Simulation summary

Q: What does DFT-PBE give for ordered Hg₀.₅Zn₀.₅Se₀.₅Te₀.₅ in R3m (+1% uniaxial strain along [11-20])?
A: The ⟨ε⊥⟩ is -0.312 %.

Task: estimate the DFT-PBEsol result for Co₆PtNi in P6̄m2 (+2% uniaxial strain along [11-20]).
Answer: ⟨ε⊥⟩ -0.583 %

Q: What does DFT-PBEsol give for ordered GaP₀.₈As₀.₂ in R3m (-0.8% uniaxial strain along [1-100])?
A: The ⟨ε⊥⟩ is 0.186 %.

Task: estimate the DFT-PBEsol result for RhCo in R3̄m (-0.8% uniaxial strain along [0001]).
Answer: ⟨ε⊥⟩ 0.149 %

Q: What does DFT-PBEsol give for Ga₂AlAs₃ in P3m1 (-1% uniaxial strain along [11-20])?
A: The ⟨ε⊥⟩ is 0.247 %.

Task: estimate the DFT-PBE result for Si3C in R3m (-4.5% uniaxial strain along [1-100]).
Answer: ⟨ε⊥⟩ 0.566 %

Q: What does DFT-r2SCAN give for ordered Sn₀.₁₂₅Si₀.₈₇₅ in P3m1 (+1.2% uniaxial strain along [0001])?
A: The ⟨ε⊥⟩ is -0.166 %.

Task: estimate the DFT-PBE result for Ti₄GaC₂Bi in P6̄m2 (+0.75% uniaxial strain along [0001]).
Answer: ⟨ε⊥⟩ -0.120 %

Q: What does DFT-PBEsol give for HfN in P63/mmc (-1.2% uniaxial strain along [0001])?
A: The ⟨ε⊥⟩ is 0.233 %.

Q: What does PBE+D3(BJ) give for ordered HfS₀.₂₅Se₁.₅Te₀.₂₅ in P3m1 (+1.5% uniaxial strain along [1-100])?
A: The ⟨ε⊥⟩ is -0.244 %.

Task: estimate the DFT (LDA) result for NiSi₃P₄ in I4̄2m (+4.5% uniaxial strain along [110]).
Answer: ⟨ε⊥⟩ -1.200 %

Task: estimate the DFT-PBE result for InGaS3 in R-3 (+1.5% uniaxial strain along [0001]).
Answer: ⟨ε⊥⟩ -0.343 %